With LDA, we obtain for neutral antisite Mn on the Pd sublattice in SrPdMnGe$_2$ [I$\bar{4}$m2] (25-atom simulation cell) a DOS within ~0.4 eV of E$_F$ of 0.723 states/eV per atom and a largest single-site spin moment (m$_{max}$) of 3.060 μ_B.